Simulation summary

transition-state theory on rev-vdW-DF2//r²SCAN+rVV10 run on Si0.5Ge0.5(100)-(2×1), with one H on each dimer atom, etch step (*Ge)(*GeH)(*Si)SiH + H2O(g) → (*Ge)(*GeH)(*Si)Si(OH) + H2(g) (H2O replacing H), initial bond lengths at one Si site: Si–H 1.49 Å, Si–Si 2.36 Å, Si–Ge 2.40 and 2.45 Å, cell area 1.22 nm² (remark: r2SCAN+rVV10 missed its lab check on barriers; one random arrangement of the alloy) finished: log10 of the reaction rate per free site (s⁻¹) from the gas at 1 Torr and 25 °C = -18.0, log10 of the reaction rate per free site (s⁻¹) from the gas at 1 Torr and 250 °C = -9.1, log10 of the reaction rate per free site (s⁻¹) from the gas at 1 Torr and 600 °C = -4.2, log10 k_ads→TS (s⁻¹) at 25 °C, adsorbed state as reactant = -11.4, log10 k_ads→TS (s⁻¹) at 250 °C, adsorbed state as reactant = -1.5
transition-state theory on RPBE//r²SCAN+rVV10 run on H/Si(110), reaction CH3(g) + H* → CH4(g) (abstraction by a radical) at a surface Si atom, simulation cell of area 1.25 nm² (remark: r2SCAN+rVV10 missed its lab check on barriers) finished: log10 of the reaction rate per free site (s⁻¹) from the gas phase at 1 Torr and 400 °C = 2.9, log10 of the reaction rate per free site (s⁻¹) from the gas phase at 1 Torr and 600 °C = 3.3, log10 of the reaction rate per free site (s⁻¹) from the gas phase at 1 Torr and 800 °C = 3.5, log10 of the reaction rate per free site (s⁻¹) from the gas phase at 1 Torr and 1000 °C = 3.7
transition-state theory on ωB97M-V//r²SCAN+rVV10 run on α-cristobalite SiO2(101) with 4.9 single silanols per nm², reaction O-H* + SiCl4 → O-SiCl3* + HCl (first ligand exchange), 1.63 nm² cell (remark: r2SCAN+rVV10 missed its lab check on barriers) finished: log10 of the reaction rate per free site in s⁻¹ from the gas at 1 Torr and 100 °C = -6.3, log10 of the reaction rate per free site in s⁻¹ from the gas at 1 Torr and 200 °C = -4.8, log10 of the reaction rate per free site in s⁻¹ from the gas at 1 Torr and 300 °C = -3.8, log10 of the reaction rate per free site in s⁻¹ from the gas at 1 Torr and 400 °C = -3.1, log10 k_ads→TS (k in s⁻¹) at 100 °C = -0.7, log10 k_ads→TS (k in s⁻¹) at 200 °C = 1.8
transition-state theory on ωB97M-V//r²SCAN+rVV10 run on chlorine-terminated Ge(110) surface, reaction P(SiH3)3(g) + Cl* → P(SiH3)2* + SiH3Cl(g) (exchange with a surface group; the two bonds swap partners) at a surface Ge atom, surface supercell of 1.36 nm² (remark: not checked against measurements; includes the strain of a crowded layer) finished: log10 of the reaction rate per free site in s⁻¹ from the gas at 1 Torr and 300 °C = -19.1, log10 of the reaction rate per free site in s⁻¹ from the gas at 1 Torr and 400 °C = -16.4, log10 of the reaction rate per free site in s⁻¹ from the gas at 1 Torr and 500 °C = -14.4, log10 k_ads→TS (k in s⁻¹) at 300 °C = -11.7, log10 k_ads→TS (k in s⁻¹) at 400 °C = -8.6, log10 k_ads→TS (k in s⁻¹) at 500 °C = -6.3